DD-PBE0 on HSE06 geometries predicts that the Va_O–Ge_La complex in hexagonal lanthanum sesquioxide [P-3m1] (charge 0, spin 1/2, on the O site with 4 La at a mean 2.39 Å, about Cs symmetry, nucleus: La with 6 O at 2.32 to 2.84 Å, 3.91 Å from the atom with the most spin) (remark: this charge is never the stable one; the isotropic part lacks core polarization) has an isotropic ¹³⁹La hyperfine coupling a of 140 MHz and an axial ¹³⁹La hyperfine coupling b (A∥ = a + 2b) of 8.05 MHz.